Calculated properties

ωB97X-D3(BJ) run on formation of Ta(SiBrCl2)Br4 from TaBr5 and SiCl2 via gas-phase insertion (remark: the bond is only partly broken in the product) finished: Hirshfeld charge of the tantalum atom in the product = 0.36 e, Hirshfeld charge of the silicon atom in the product = 0.18 e